According to DFT (r2SCAN), Cu3Sr2O5 (space group Cmmm) (+0.8% uniaxial deformation along [100]) has a longest Cu–X distance (X = first-shell neighbor) of 1.975 Å and a ⟨ε⊥⟩ of -0.240 %. At the EAM (force field) level, NiPt2Fe (space group P4/mmm) (ε_biax = +1.5% in the (001) plane) shows a cell volume per atom of 13 Å3/atom. According to PBEsol+D3, InAl3Se4 (space group P63mc) has a calculated minimum vertical band gap of 1.547 eV. At the PET-OMAD-S (machine-learned potential) level, dinickel boride (space group I4/mcm) (+0.5% uniaxial deformation along [001]) shows an elastic strain energy of 0.174 meV/atom and a uniaxial normal stress (compression negative) of 1.326 GPa. According to MACE-MPA-0 (machine-learned potential), MnGa2Al6 (space group P-62m) (+2% uniaxial strain along [0001]) has an elastic strain energy of 0.838 meV/atom and a uniaxial normal stress (compression negative) of 0.854 GPa. According to DFT (PBEsol), Pd5Mn (space group Amm2) has a near-Fermi-level density of states (DOS, window half-width ≈ 0.4 eV) of 1.296 states/eV per atom and a maximum local spin moment of 3.912 Bohr magnetons. At the DFT (PBEsol) level, Co4PtCu4 (space group I4/mmm) shows a cell volume per atom of 11 Å3/atom. At the DFT (PBEsol) level, GaAu2RhSc4 (space group R-3m) (under an applied pressure of 6 GPa) shows a cell volume per atom of 17 Å3/atom. At the DFT (r2SCAN) level, Au6Ba2SiGe (space group P4mm) (under an applied pressure of 6 GPa) (remark: doubtful: the k-mesh, or the interpolation on it, may be too coarse) shows a near-Fermi-level density of states (DOS, window half-width ≈ 0.2 eV) of 0.414 states/eV per atom. According to r2SCAN-L, BaSb5O8 (space group P4/m) has a near-Fermi-level density of states (DOS, window half-width ≈ 0.4 eV) of 0.180 states/eV per atom. At the revTPSS level, PdFe3 (space group Immm) shows a net spin moment of 2.2 μ_B/atom. At the PET-OMat-S (machine-learned potential) level, Ti2WNbTe8 (space group Pmm2) (remark: doubtful: it includes the strain energy of another functional's geometry) shows an E_f of -0.4 eV atom⁻¹. According to TASK, In5P2As2Sb (space group C2) has an electron effective mass of 0.06 m0. According to MACE-MPA-0 (machine-learned potential), Pd2ZrMg (space group Cmmm) has a cell volume per atom of 18 Å3/atom. According to hybrid DFT (HSE06), Mg4SiGe3P2As6 (space group P1) (+1.5% uniaxial strain along [001], other dimensions held) has a calculated energy gap of 1.9 eV. At the DFT (PBEsol) level, Ti3SiGe (space group Cmcm) shows a Debye temperature from elastic wave velocities of 440.3 K. At the DFT (r2SCAN) level, Al3CoW2 (space group R-3m) shows an E_f of -0.3 eV atom⁻¹. According to hybrid DFT (HSE06), HgPb2S2Br2 (space group C2/m) (in the Pb2HgS2I2 lattice) has a calculated minimum vertical band gap of 3.142 eV. At the DFT (r2SCAN) level, BiInSi2O7 (space group C2) shows a ρ of 5.815 g/cm³, a mean nearest-neighbor separation of 1.732 Å, an a of 6.902 Å, a b of 8.825 Å, a c of 4.686 Å and a lattice angle β of the conventional cell of 100.2 degrees. According to PET-OMat-S (machine-learned potential), V2Ir3Zn (space group P4/mmm) has an E_f of -0.4 eV atom⁻¹. According to DFT (LDA), V3Al (space group P63/mmc) (remark: doubtful: the average over energy may be far from the value at the Fermi level itself, and can even change the other way) has a near-Fermi-level density of states (DOS, window half-width ≈ 0.2 eV) of 1.504 states/eV per atom. According to DFT (PBEsol), TiCoCu (space group I4mm) has a ρ of 7.642 g/cm³, a mean nearest-neighbor separation of 2.491 Å, an a of 3.036 Å, a c of 8.032 Å and a smallest separation between any copper atom and another atom of 2.549 Å. According to PBEsol+DMFT, Fe2Ca3O5Cl2 (space group I4/mmm) has a maximum PM-phase persistent d-shell moment of 4.607 Bohr magnetons and a largest instantaneous d-shell magnetic moment of 4.642 Bohr magnetons. At the DFT (r2SCAN) level, HfAlIr2 (space group Fm-3m) shows a cell volume per atom of 16 Å3/atom.